Compound  Symmetry  Case  Method  Remark  Photoluminescence linewidth at 0 K for recombination of a conduction-band electron with the defect in charge state +1 [eV]  Spectral width of the emission at T = 0 K (h⁺ capture, initial q = 0) [eV]
3C-silicon carbide  F-43m, cubic  nitrogen interstitial defect, net spin 0 μB at charge +1 and 1 μB at charge 0  DD-r2SCAN  the spin is unsure; a lower electronic state was found; such values missed their lab check  0.49  0.43
zinc-blende GaAs  F-43m  Rh on Ga's site, net spin 1 μB at charge +1 and 2 μB at charge 0  HISS  the spin is unsure; such values missed their lab check  0.12  0.12